Calculated properties

Crystal  Space group  Functional  Remark  Result
PbGe3C  Imm2  PBEsol  doubtful  density of electronic states g(E) within roughly 0.4 eV on either side of the Fermi level 0.258 states/eV per atom
ZnWN2  P63mc  PET-OMat-S (machine-learned potential)  -  cell volume per atom 11 Å^3/atom